Ba₂O₆SnTi (space group P4/mmm), under 6 GPa by GGA-PBEsol (remark: doubtful) -> hole effective mass mh* harmonically averaged over directions 1.133 m₀
ordered GaP₀.₂₅As₀.₇₅ (space group Pc) by r²SCAN -> hole effective mass mh* harmonically averaged over directions 0.154 m₀
ordered Zr₀.₇₅Hf₀.₂₅O₂ (space group Pmm2), uniaxial strain ∥ [001]: +3%, transverse dimensions constant by r²SCAN (remark: doubtful) -> hole effective mass mh* harmonically averaged over directions 1.327 m₀
InGaSe2, sheet, +1.5% biaxial strain in its plane by rev-vdW-DF2 -> hole effective mass mh* harmonically averaged over directions 2.653 m₀
CsH₂AsO₄ (cesium dihydrogen arsenate) (space group P2₁/m), under uniaxial strain of +1% in the [100] direction by GGA-PBE (remark: doubtful) -> hole effective mass mh* harmonically averaged over directions 5.706 m₀
ordered Ga₀.₅Al₀.₅Sb₀.₂₅P₀.₂₅As₀.₅ (space group Aem2) by LDA -> hole effective mass mh* harmonically averaged over directions 0.152 m₀
cubic barium titanate (space group Pm3̄m), biaxially strained by +2.4% in the (001) plane, cell otherwise fixed by r²SCAN (remark: doubtful) -> hole effective mass mh* harmonically averaged over directions 1.241 m₀
CaO₄ScY (space group I4mm) by GGA-PBEsol -> hole effective mass mh* harmonically averaged over directions 1.341 m₀
MoO₈TaV (space group Cm), under uniaxial strain of -1% in the [001] direction by GGA-PBEsol -> hole effective mass mh* harmonically averaged over directions 2.278 m₀, total energy per atom referenced to zero strain 0.559 meV/atom, uniaxial stress (tension positive) -1.334 GPa
BaSrTe2O6 (space group Pm) by LDA -> hole effective mass mh* harmonically averaged over directions 0.585 m₀
zabuyelite (Li2CO3) (space group C2/c), -2.25% biaxial strain in the (100) plane by PBE+D4 (remark: doubtful) -> hole effective mass mh* harmonically averaged over directions 5.885 m₀
Ba₂HfO₆Pb (space group P4/mmm) by PW91 (remark: doubtful) -> hole effective mass mh* harmonically averaged over directions 1.488 m₀
ordered Cd₀.₂₅Zn₀.₇₅S₀.₇₅Se₀.₂₅ (space group P3m1) by optB88-vdW -> hole effective mass mh* harmonically averaged over directions 0.324 m₀
CaSb₂O₆ (calcium metaantimonate) (space group P3̄1m), using the PbSb₂O₆ cell parameters by GLLB-SC -> hole effective mass mh* harmonically averaged over directions 5.236 m₀
ordered Ta₀.₅Nb₀.₅N (space group Imm2) by GGA-PBE -> hole effective mass mh* harmonically averaged over directions 0.159 m₀
AlNbO₄ (aluminum niobate) (space group Pbcn), +2.4% equibiaxial strain in (001) by r²SCAN+D3(BJ)-ATM -> hole effective mass mh* harmonically averaged over directions 1.488 m₀, total energy per atom referenced to zero strain 14.76 meV/atom, ⟨σ∥⟩ (tension positive) 9.556 GPa